Relaxed structures from a DFT study of Al on Si's site next to a vacancy of C in SiC (P63mc)

They can include metastable forms and reference structures, such as a clean host or a free molecule. Learned potentials proposed many of the starting structures, and made any amorphous part.

A periodic cell (AlC199Si199, net moment 1 μB), relaxed in DD-r2SCAN (15.1% exact exchange):
399
Lattice="15.3472 0 0 -7.6736 13.291 0 0 0 20.0951" pbc="T T T"
Si -0.001 0.001 -0.002
Si 6.139 0.001 -0.002
Si 9.209 0.001 -0.001
Si 12.277 0.001 -0.001
Si -1.536 2.659 -0.001
Si 7.674 2.659 -0.001
Si 10.743 2.659 -0.001
Si -3.07 5.316 0
Si -0.001 5.317 -0.002
Si 6.139 5.317 -0.002
Si 9.208 5.316 0
Si -4.604 7.973 0
Si -1.535 7.974 0
Si 1.535 7.975 -0.001
Si 4.604 7.975 -0.001
Si 7.673 7.974 -0.001
Si -6.14 10.633 -0.001
Si -3.069 10.633 -0.001
Si 0.001 10.633 -0.001
Si 3.069 10.633 0
Si 6.138 10.633 -0.001
C -0.002 0.003 1.881
C 3.069 0.004 1.879
C 6.14 0.003 1.881
C 9.209 0.002 1.883
C 12.277 0.002 1.883
C -1.536 2.661 1.882
C 1.532 2.663 1.878
C 4.606 2.663 1.878
C 7.674 2.661 1.882
C 10.743 2.66 1.883
C -3.07 5.318 1.884
C -0.001 5.319 1.882
C 3.069 5.32 1.881
C 6.14 5.319 1.882
C 9.208 5.318 1.884
C -4.604 7.975 1.883
C -1.535 7.976 1.883
C 1.534 7.977 1.884
C 4.604 7.977 1.884
C 7.673 7.976 1.883
C -6.14 10.634 1.882
C -3.069 10.634 1.882
C 0 10.634 1.882
C 3.069 10.634 1.884
C 6.138 10.634 1.882
Si -0.001 1.775 2.509
Si 3.069 1.78 2.502
Si 6.139 1.775 2.509
Si 9.208 1.774 2.511
Si 12.277 1.774 2.511
Si -1.535 4.432 2.512
Si 1.534 4.435 2.508
Si 4.604 4.435 2.508
Si 7.673 4.432 2.512
Si 10.743 4.432 2.512
Si -3.07 7.09 2.511
Si -0.001 7.091 2.512
Si 3.069 7.091 2.512
Si 6.139 7.091 2.512
Si 9.208 7.09 2.511
Si -4.604 9.748 2.507
Si -1.534 9.748 2.509
Si 1.534 9.749 2.513
Si 4.604 9.749 2.513
Si 7.672 9.748 2.509
Si -6.14 12.409 2.505
Si -3.069 12.409 2.505
Si 0.001 12.407 2.509
Si 3.069 12.407 2.512
Si 6.138 12.407 2.509
C 0 1.776 4.397
C 3.069 1.788 4.384
C 6.139 1.776 4.397
C 9.208 1.774 4.402
C 12.277 1.774 4.402
C -1.535 4.433 4.402
C 1.533 4.439 4.397
C 4.605 4.439 4.397
C 7.673 4.433 4.402
C 10.743 4.432 4.402
C -3.07 7.091 4.402
C -0.002 7.094 4.402
C 3.069 7.094 4.402
C 6.14 7.094 4.402
C 9.208 7.091 4.402
C -4.604 9.749 4.397
C -1.534 9.75 4.398
C 7.672 9.75 4.398
C 1.534 9.751 4.404
C 4.605 9.751 4.404
C -6.139 12.411 4.393
C -3.07 12.411 4.393
C 0.001 12.407 4.398
C 3.069 12.407 4.402
C 6.137 12.407 4.398
Si -0.003 0.003 5.015
Si 3.069 0.018 4.998
Si 6.141 0.003 5.015
Si 9.208 0.002 5.022
Si 12.277 0.002 5.022
Si -1.535 2.66 5.022
Si 1.534 2.667 5.014
Si 4.604 2.667 5.014
Si 7.673 2.66 5.022
Si 10.743 2.659 5.023
Si -3.07 5.318 5.023
Si -0.001 5.321 5.022
Si 3.069 5.322 5.021
Si 6.139 5.321 5.022
Si 9.208 5.318 5.023
Si -4.604 7.977 5.019
Si -1.536 7.979 5.022
Si 1.534 7.979 5.023
Si 4.605 7.979 5.023
Si 7.675 7.979 5.022
Si -6.138 10.639 5.008
Si -3.071 10.639 5.008
Si -0.002 10.637 5.023
Si 3.069 10.637 5.024
Si 6.14 10.637 5.023
C 3.069 0.048 6.87
C 6.142 0 6.894
C 9.208 0.001 6.906
C 12.277 0.001 6.906
C 15.344 0 6.894
C -1.535 2.66 6.906
C 1.532 2.673 6.893
C 4.607 2.673 6.893
C 7.673 2.66 6.906
C 10.743 2.659 6.907
C -3.07 5.319 6.907
C -0.003 5.324 6.906
C 3.069 5.323 6.905
C 6.141 5.324 6.906
C 9.209 5.319 6.907
C -4.604 7.978 6.906
C -1.54 7.982 6.908
C 1.532 7.98 6.909
C 4.606 7.98 6.909
C 7.678 7.982 6.908
C -6.141 10.637 6.895
C -3.069 10.637 6.895
C -0.007 10.638 6.911
C 3.069 10.636 6.91
C 6.145 10.638 6.911
Si -4.605 11.566 7.448
Si 1.52 0.903 7.524
Si 4.618 0.903 7.524
Si 7.673 0.886 7.535
Si 10.743 0.886 7.536
Si 13.812 0.886 7.535
Si 3.069 3.547 7.529
Si 9.208 3.544 7.535
Si 12.278 3.544 7.535
Si -0.001 3.55 7.533
Si 6.139 3.55 7.533
Si -1.538 6.208 7.535
Si 1.534 6.206 7.535
Si 4.605 6.206 7.535
Si 7.676 6.208 7.535
Si 10.743 6.203 7.535
Si -3.076 8.87 7.53
Si -0.004 8.865 7.535
Si 3.069 8.864 7.536
Si 6.142 8.865 7.535
Si 9.214 8.87 7.53
Si -1.547 11.526 7.533
Si 1.531 11.522 7.536
Si 4.607 11.522 7.535
Si 7.685 11.526 7.533
C 1.471 0.902 9.38
C 4.667 0.902 9.38
C 7.684 0.879 9.426
C 10.743 0.882 9.426
C 13.801 0.879 9.426
C 3.069 3.541 9.42
C 9.208 3.542 9.426
C 12.277 3.542 9.426
C -0.005 3.551 9.423
C 6.143 3.551 9.423
C -1.541 6.21 9.426
C 1.534 6.204 9.425
C 4.605 6.204 9.425
C 7.68 6.21 9.426
C 10.743 6.198 9.427
C -3.091 8.867 9.424
C -0.007 8.862 9.427
C 3.069 8.861 9.426
C 6.145 8.862 9.427
C 9.229 8.867 9.424
C -1.592 11.521 9.429
C 1.522 11.518 9.427
C 4.616 11.518 9.427
C 7.73 11.521 9.429
Si 0.003 0.012 10.043
Si 6.135 0.012 10.043
Si 9.21 0 10.049
Si 12.276 0 10.049
Si 1.533 2.646 10.035
Si 4.606 2.646 10.035
Si -1.534 2.654 10.045
Si 7.672 2.654 10.045
Si 10.743 2.655 10.046
Si -0.001 5.319 10.047
Si 3.069 5.311 10.043
Si 6.14 5.319 10.047
Si 9.208 5.312 10.048
Si 12.278 5.312 10.048
Si 1.534 7.974 10.047
Si 4.605 7.974 10.047
Si 3.069 10.63 10.049
Al -4.604 13.277 10.024
Si -1.535 7.979 10.053
Si 7.674 7.979 10.053
Si 10.743 7.96 10.055
Si -6.104 10.601 10.113
Si -3.104 10.6 10.113
Si -0.021 10.628 10.054
Si 6.159 10.628 10.054
C 1.537 2.648 11.925
C 4.602 2.648 11.925
C 7.672 2.654 11.93
C 10.743 2.655 11.931
C 13.813 2.654 11.93
C 0 5.313 11.93
C 3.069 5.312 11.928
C 6.138 5.313 11.93
C 9.208 5.313 11.932
C 12.278 5.313 11.932
C -1.536 7.972 11.935
C 1.534 7.973 11.931
C 4.605 7.973 11.931
C 7.675 7.973 11.935
C 10.743 7.97 11.938
C -0.005 10.631 11.934
C 3.069 10.631 11.931
C 6.144 10.631 11.934
C -7.67 13.286 11.933
C -1.538 13.286 11.933
C 1.534 13.288 11.933
C 4.604 13.288 11.933
C -3.07 10.623 11.972
C 9.209 10.623 11.972
C -4.604 13.258 11.994
Si 3.069 1.748 12.555
Si 0.003 1.767 12.558
Si 6.136 1.767 12.558
Si 9.207 1.769 12.56
Si 12.278 1.769 12.56
Si -1.534 4.425 12.559
Si 1.536 4.42 12.555
Si 4.602 4.42 12.555
Si 7.672 4.425 12.559
Si 10.743 4.426 12.56
Si -3.069 7.082 12.565
Si 0.001 7.083 12.561
Si 3.069 7.084 12.558
Si 6.137 7.083 12.561
Si 9.207 7.082 12.565
Si -4.604 9.735 12.591
Si -1.528 9.739 12.576
Si 1.534 9.745 12.56
Si 4.604 9.745 12.56
Si 7.666 9.739 12.575
Si -6.134 12.407 12.584
Si -3.075 12.407 12.584
Si -0.004 12.406 12.562
Si 3.069 12.404 12.562
Si 6.142 12.406 12.562
C 9.208 1.77 14.45
C 12.278 1.77 14.45
C -1.535 4.427 14.449
C 1.535 4.426 14.447
C 4.604 4.426 14.447
C 7.673 4.427 14.449
C 3.069 7.086 14.448
C 1.535 9.745 14.45
C 4.604 9.745 14.45
C 0 1.768 14.451
C 3.069 1.77 14.453
C 6.138 1.768 14.451
C 10.743 4.428 14.45
C -3.069 7.085 14.454
C 0 7.085 14.45
C 6.138 7.085 14.45
C 9.208 7.085 14.454
C -4.604 9.741 14.47
C -1.531 9.741 14.461
C 7.67 9.741 14.461
C -6.147 12.397 14.471
C -3.062 12.397 14.471
C 0.001 12.402 14.452
C 3.069 12.403 14.451
C 6.138 12.402 14.452
Si -1.534 2.655 15.07
Si 1.536 2.654 15.07
Si 4.602 2.654 15.07
Si 7.672 2.655 15.07
Si 10.743 2.655 15.071
Si 0.001 5.312 15.069
Si 3.069 5.312 15.068
Si 6.137 5.312 15.069
Si 9.207 5.312 15.072
Si 12.278 5.312 15.072
Si -1.533 7.969 15.076
Si 1.535 7.972 15.07
Si 4.603 7.972 15.07
Si 7.671 7.969 15.076
Si 10.743 7.968 15.08
Si -3.066 10.629 15.084
Si 0.002 10.631 15.075
Si 3.069 10.631 15.071
Si 6.136 10.631 15.075
Si 9.204 10.629 15.084
Si -4.604 13.287 15.074
Si -1.533 13.288 15.078
Si 1.535 13.289 15.072
Si 4.604 13.289 15.072
Si 7.671 13.288 15.078
C 6.141 -0.001 16.96
C 9.208 -0.001 16.956
C 12.277 -0.001 16.956
C 15.344 -0.001 16.96
C -1.535 2.657 16.955
C 1.534 2.657 16.955
C 4.604 2.657 16.955
C 7.674 2.657 16.955
C 10.743 2.657 16.955
C 0 5.315 16.954
C 3.069 5.315 16.953
C 6.138 5.315 16.954
C 9.208 5.314 16.956
C 12.278 5.314 16.956
C -1.535 7.972 16.958
C 1.535 7.973 16.954
C 4.604 7.973 16.954
C 7.673 7.972 16.958
C 10.743 7.97 16.961
C -3.069 10.629 16.964
C 0.001 10.632 16.958
C 3.069 10.631 16.955
C 6.138 10.632 16.958
C 9.207 10.629 16.964
C -4.604 13.289 16.959
Si 1.534 0.885 17.584
Si 4.604 0.885 17.584
Si 7.674 0.886 17.585
Si 10.743 0.885 17.584
Si 13.811 0.886 17.585
Si 0 3.543 17.582
Si 3.069 3.543 17.582
Si 6.139 3.543 17.582
Si 9.208 3.542 17.583
Si 12.278 3.542 17.583
Si -1.535 6.2 17.584
Si 1.535 6.201 17.582
Si 4.604 6.201 17.582
Si 7.673 6.2 17.584
Si 10.743 6.199 17.586
Si -3.069 8.857 17.588
Si 0 8.859 17.585
Si 3.069 8.86 17.583
Si 6.138 8.859 17.585
Si 9.208 8.857 17.588
Si -4.604 11.518 17.587
Si -1.534 11.518 17.587
Si 1.535 11.518 17.585
Si 4.603 11.518 17.585
Si 7.672 11.518 17.587
C 1.534 0.887 19.473
C 4.605 0.887 19.473
C 7.675 0.887 19.474
C 10.743 0.887 19.473
C 13.811 0.887 19.474
C -0.002 3.545 19.472
C 3.069 3.545 19.471
C 6.14 3.545 19.472
C 9.208 3.544 19.473
C 12.277 3.544 19.473
C -1.535 6.202 19.474
C 1.534 6.203 19.472
C 4.604 6.203 19.472
C 7.674 6.202 19.474
C 10.743 6.201 19.475
C -3.07 8.859 19.476
C 0 8.861 19.474
C 3.069 8.861 19.474
C 6.138 8.861 19.474
C 9.208 8.859 19.476
C -4.604 11.519 19.475
C -1.534 11.519 19.475
C 1.535 11.519 19.474
C 4.603 11.519 19.474
C 7.672 11.519 19.475
Si 3.069 0.002 20.092
Si 1.533 2.66 20.091
Si 4.605 2.66 20.091
Si 3.069 5.317 20.092

A periodic cell (AlC199Si199, charge -1), relaxed in DD-r2SCAN (15.1% exact exchange):
399
Lattice="15.3472 0 0 -7.6736 13.291 0 0 0 20.0951" pbc="T T T"
Si 9.208 0.001 0
Si 12.277 0.001 0
Si 10.743 2.658 0
Si -3.07 5.316 0.001
Si 9.208 5.316 0.001
Si -4.604 7.974 0.003
Si -1.535 7.975 0.002
Si 1.534 7.976 0.001
Si 4.604 7.976 0.001
Si 7.674 7.975 0.002
Si -6.139 10.634 0
Si -3.07 10.634 0
Si 0 10.634 0.001
Si 3.069 10.634 0.003
Si 6.138 10.634 0.001
C -0.002 0.005 1.878
C 3.069 0.009 1.875
C 6.14 0.005 1.878
C 9.209 0.004 1.883
C 12.277 0.004 1.883
C -1.536 2.663 1.881
C 1.53 2.668 1.871
C 4.608 2.668 1.871
C 7.674 2.663 1.881
C 10.743 2.661 1.883
C -3.07 5.319 1.884
C -0.002 5.323 1.88
C 3.069 5.324 1.878
C 6.141 5.323 1.88
C 9.208 5.319 1.884
C -4.604 7.978 1.884
C -1.536 7.979 1.884
C 1.534 7.98 1.885
C 4.605 7.98 1.885
C 7.674 7.979 1.884
C -6.139 10.637 1.88
C -3.07 10.637 1.88
C 0 10.636 1.883
C 3.069 10.636 1.887
C 6.139 10.636 1.883
Si 0 1.778 2.508
Si 3.069 1.789 2.493
Si 6.138 1.778 2.508
Si 9.208 1.776 2.513
Si 12.278 1.776 2.513
Si -1.535 4.435 2.512
Si 1.534 4.439 2.506
Si 4.605 4.439 2.506
Si 7.673 4.435 2.512
Si 10.743 4.433 2.514
Si -3.07 7.093 2.514
Si -0.002 7.095 2.514
Si 3.069 7.095 2.513
Si 6.14 7.095 2.514
Si 9.208 7.093 2.514
Si -4.604 9.752 2.513
Si -1.536 9.753 2.515
Si 1.533 9.753 2.517
Si 4.606 9.753 2.517
Si 7.675 9.753 2.515
Si -6.139 12.411 2.506
Si -3.07 12.411 2.506
Si -0.001 12.409 2.512
Si 3.069 12.409 2.514
Si 6.139 12.409 2.512
C 0.001 1.781 4.395
C 3.069 1.806 4.364
C 6.138 1.781 4.395
C 9.207 1.777 4.401
C 12.278 1.777 4.401
C -1.535 4.437 4.402
C 1.532 4.449 4.392
C 4.606 4.449 4.392
C 7.673 4.437 4.402
C 10.743 4.434 4.403
C -3.07 7.094 4.403
C -0.003 7.1 4.403
C 3.069 7.102 4.402
C 6.142 7.1 4.403
C 9.209 7.094 4.403
C -4.604 9.753 4.397
C -1.539 9.757 4.401
C 1.531 9.757 4.408
C 4.607 9.757 4.408
C 7.677 9.757 4.401
C -6.138 12.417 4.387
C -3.071 12.417 4.387
C 0 12.411 4.398
C 3.069 12.411 4.403
C 6.138 12.411 4.398
Si 0.002 0.005 5.017
Si 3.069 0.035 4.986
Si 6.136 0.005 5.017
Si 9.206 0.004 5.024
Si 12.279 0.004 5.024
Si -1.533 2.663 5.023
Si 1.536 2.676 5.008
Si 4.602 2.676 5.008
Si 7.671 2.663 5.023
Si 10.743 2.661 5.025
Si -3.07 5.322 5.025
Si -0.002 5.328 5.022
Si 3.069 5.329 5.019
Si 6.14 5.328 5.022
Si 9.208 5.322 5.025
Si -4.604 7.984 5.025
Si -1.539 7.987 5.026
Si 1.532 7.985 5.026
Si 4.606 7.985 5.026
Si 7.678 7.987 5.026
Si -6.129 10.649 5.027
Si -3.08 10.649 5.027
Si -0.009 10.643 5.031
Si 3.069 10.641 5.03
Si 6.147 10.643 5.031
C 3.069 0.094 6.821
C 0.001 0.003 6.892
C 6.137 0.003 6.892
C 9.207 0.003 6.907
C 12.279 0.003 6.907
C -1.534 2.661 6.906
C 1.529 2.69 6.884
C 4.609 2.69 6.884
C 7.672 2.661 6.906
C 10.743 2.66 6.908
C -3.071 5.32 6.908
C -0.006 5.332 6.905
C 3.069 5.333 6.902
C 6.144 5.332 6.905
C 9.209 5.32 6.908
C -4.604 7.982 6.907
C -1.545 7.989 6.91
C 1.53 7.987 6.91
C 4.608 7.987 6.91
C 7.684 7.989 6.91
C -0.015 10.645 6.92
C 3.069 10.642 6.915
C 6.153 10.645 6.92
C -6.124 10.652 6.9
C -3.085 10.652 6.9
Si 1.526 0.918 7.51
Si 4.612 0.918 7.51
Si 7.666 0.884 7.536
Si 10.743 0.885 7.537
Si 13.819 0.884 7.536
Si 9.206 3.545 7.536
Si 12.279 3.545 7.536
Si -0.001 3.557 7.531
Si 3.069 3.555 7.524
Si 6.139 3.557 7.531
Si -1.54 6.215 7.536
Si 1.532 6.213 7.534
Si 4.606 6.213 7.534
Si 7.679 6.215 7.536
Si 10.743 6.207 7.537
Si -3.083 8.888 7.536
Si -0.01 8.872 7.539
Si 3.069 8.868 7.538
Si 6.148 8.872 7.539
Si 9.222 8.888 7.536
Si -1.574 11.526 7.55
Si 1.524 11.523 7.54
Si 4.614 11.523 7.54
Si 7.712 11.526 7.55
Si -4.604 11.648 7.537
C 1.471 0.917 9.365
C 4.667 0.917 9.365
C 7.676 0.87 9.427
C 10.743 0.876 9.427
C 13.809 0.87 9.427
C 3.069 3.548 9.414
C 9.206 3.534 9.426
C 12.28 3.534 9.426
C -0.004 3.554 9.421
C 6.142 3.554 9.421
C -1.541 6.206 9.428
C 1.532 6.208 9.424
C 4.606 6.208 9.424
C 7.68 6.206 9.428
C 10.743 6.182 9.429
C -3.091 8.845 9.427
C 9.23 8.845 9.427
C -0.012 8.862 9.43
C 3.069 8.862 9.428
C 6.151 8.862 9.43
C -1.649 11.507 9.446
C 1.51 11.514 9.431
C 4.628 11.514 9.431
C 7.787 11.507 9.446
Al -4.604 13.194 9.893
Si 0.026 0.002 10.037
Si 6.112 0.002 10.037
Si -1.528 2.647 10.041
Si 1.535 2.642 10.025
Si 4.603 2.642 10.025
Si 7.666 2.647 10.041
Si 10.743 2.649 10.045
Si -0.002 5.317 10.044
Si 3.069 5.313 10.04
Si 6.141 5.317 10.044
Si 9.206 5.305 10.047
Si 12.279 5.305 10.047
Si 1.53 7.978 10.047
Si 4.608 7.978 10.047
Si 3.069 10.631 10.048
Si 1.53 13.287 10.048
Si 4.608 13.287 10.048
Si 10.743 7.946 10.052
Si -1.543 7.978 10.053
Si 7.681 7.978 10.053
Si -0.055 10.63 10.056
Si 6.194 10.63 10.056
Si -5.975 10.568 10.153
Si -3.234 10.568 10.153
C 1.538 2.641 11.917
C 4.6 2.641 11.917
C 7.67 2.648 11.928
C 10.743 2.65 11.931
C 13.815 2.648 11.928
C 0.002 5.308 11.93
C 3.069 5.309 11.925
C 6.136 5.308 11.93
C 9.207 5.306 11.933
C 12.279 5.306 11.933
C -1.535 7.965 11.939
C 1.534 7.97 11.932
C 4.605 7.97 11.932
C 7.673 7.965 11.939
C 10.743 7.961 11.943
C -0.008 10.626 11.938
C 3.069 10.629 11.932
C 6.146 10.626 11.938
C -4.604 13.23 11.937
C -7.666 13.28 11.931
C -1.543 13.28 11.931
C 1.533 13.283 11.933
C 4.606 13.283 11.933
C -3.06 10.601 12.01
C 9.198 10.601 12.01
Si 3.069 1.72 12.523
Si 1.539 4.412 12.549
Si 4.6 4.412 12.549
Si 0.006 1.758 12.552
Si 6.132 1.758 12.552
Si 9.205 1.764 12.557
Si 12.28 1.764 12.557
Si -1.532 4.419 12.556
Si 7.67 4.419 12.556
Si 10.743 4.421 12.559
Si -3.069 7.077 12.566
Si 0.001 7.078 12.559
Si 3.069 7.081 12.556
Si 6.137 7.078 12.559
Si 9.207 7.077 12.566
Si -4.604 9.727 12.609
Si -1.528 9.732 12.585
Si 1.532 9.743 12.557
Si 4.606 9.743 12.557
Si 7.666 9.732 12.585
Si -6.128 12.391 12.572
Si -3.081 12.391 12.572
Si -0.009 12.401 12.559
Si 3.069 12.401 12.56
Si 6.148 12.401 12.559
C 0 1.763 14.447
C 3.069 1.757 14.435
C 6.138 1.764 14.447
C 9.208 1.766 14.449
C 12.278 1.766 14.449
C -1.534 4.422 14.449
C 1.536 4.42 14.443
C 4.602 4.42 14.443
C 7.672 4.422 14.449
C 3.069 7.082 14.448
C 10.743 4.423 14.451
C -3.068 7.08 14.458
C 0.002 7.08 14.451
C 6.136 7.08 14.451
C 9.206 7.08 14.458
C -4.604 9.73 14.487
C -1.526 9.732 14.473
C 1.536 9.742 14.45
C 4.603 9.742 14.45
C 7.664 9.732 14.473
C -6.144 12.392 14.468
C -3.065 12.392 14.468
C 0 12.398 14.452
C 3.069 12.4 14.451
C 6.139 12.398 14.452
Si 1.539 2.646 15.059
Si 4.599 2.646 15.059
Si 7.67 2.65 15.067
Si 10.743 2.651 15.069
Si 13.815 2.65 15.067
Si 0.003 5.307 15.066
Si 3.069 5.308 15.064
Si 6.135 5.307 15.066
Si 9.207 5.308 15.071
Si 12.279 5.308 15.071
Si -1.531 7.964 15.079
Si 1.535 7.969 15.069
Si 4.603 7.969 15.069
Si 7.669 7.964 15.079
Si 10.743 7.961 15.086
Si -3.065 10.623 15.084
Si 0.003 10.627 15.077
Si 3.069 10.628 15.07
Si 6.135 10.627 15.077
Si 9.203 10.623 15.084
Si -4.604 13.281 15.069
Si -1.536 13.283 15.073
Si 1.533 13.285 15.069
Si 4.605 13.285 15.069
Si 7.674 13.283 15.073
C 1.535 2.653 16.948
C 4.603 2.653 16.948
C 7.673 2.654 16.953
C 10.743 2.654 16.954
C 13.812 2.654 16.953
C 0.001 5.312 16.952
C 3.069 5.313 16.95
C 6.138 5.312 16.952
C 9.208 5.31 16.957
C 12.278 5.31 16.957
C -1.534 7.967 16.962
C 1.535 7.972 16.954
C 4.603 7.972 16.954
C 7.672 7.967 16.962
C 10.743 7.965 16.967
C -3.068 10.627 16.966
C 0.002 10.63 16.961
C 3.069 10.63 16.956
C 6.136 10.63 16.961
C 9.206 10.627 16.966
C -4.604 13.287 16.957
C -1.533 13.288 16.958
C 1.535 13.288 16.955
C 4.603 13.288 16.955
C 7.671 13.288 16.958
Si 1.535 0.883 17.581
Si 4.604 0.883 17.581
Si 7.674 0.883 17.583
Si 10.743 0.883 17.583
Si 13.812 0.883 17.583
Si 0.001 3.54 17.578
Si 3.069 3.54 17.576
Si 6.138 3.54 17.578
Si 9.208 3.54 17.583
Si 12.278 3.54 17.583
Si -1.534 6.197 17.585
Si 1.535 6.199 17.58
Si 4.604 6.199 17.58
Si 7.673 6.197 17.585
Si 10.743 6.195 17.588
Si -3.069 8.855 17.59
Si 0 8.857 17.586
Si 3.069 8.858 17.583
Si 6.138 8.857 17.586
Si 9.208 8.855 17.59
Si -4.604 11.516 17.586
Si -1.534 11.516 17.587
Si 1.536 11.517 17.586
Si 4.603 11.517 17.586
Si 7.672 11.516 17.587
C 1.533 0.888 19.47
C 4.605 0.888 19.47
C 7.675 0.887 19.473
C 10.743 0.886 19.473
C 13.811 0.887 19.473
C -0.002 3.546 19.468
C 3.069 3.546 19.467
C 6.14 3.546 19.468
C 9.209 3.544 19.473
C 12.277 3.544 19.473
C -1.536 6.202 19.474
C 1.534 6.204 19.471
C 4.604 6.204 19.471
C 7.674 6.202 19.474
C 10.743 6.2 19.477
C -3.07 8.859 19.477
C 0 8.861 19.475
C 3.069 8.861 19.474
C 6.139 8.861 19.475
C 9.208 8.859 19.477
C -4.604 11.519 19.475
C -1.534 11.519 19.476
C 1.536 11.519 19.476
C 4.603 11.519 19.476
C 7.672 11.519 19.476
Si -0.001 0.002 20.093
Si 3.069 0.002 20.091
Si 6.139 0.002 20.093
Si -1.535 2.659 20.093
Si 1.533 2.661 20.087
Si 4.606 2.661 20.087
Si 7.674 2.659 20.093
Si -0.001 5.317 20.093
Si 3.069 5.318 20.09
Si 6.139 5.317 20.093
